{"compound": "m-hafnium(IV) oxide", "system": "Ca on the Hf site complexed with S on the O site, charge state -2, at the O site coordinated by 3 Hf at 2.04–2.14 Å", "method": "DFT (r2SCAN)", "remark": "such values missed their lab check, which had only other elements; the frozen core may make Hf's shifts 10 to 20% too large", "initial-state chemical shift of the hafnium 4f binding energy for one atom 2.7 Å from the centre of the defect, referenced to the perfect lattice [eV]": -0.49, "initial-state chemical shift of the hafnium 4f binding energy for one atom 2.8 Å from the centre of the defect, referenced to the perfect lattice [eV]": -0.49, "initial-state chemical shift of the hafnium 4f binding energy for one atom 4.0 Å from the centre of the defect, referenced to the perfect lattice [eV]": -0.28}